Calculated properties

formula	symmetry	method	average Bader charge of Y [e]	average Bader charge of Hf [e]	average Bader charge of Ir [e]
YHfIr	Pnma	r²SCAN	1.60	1.33	-2.93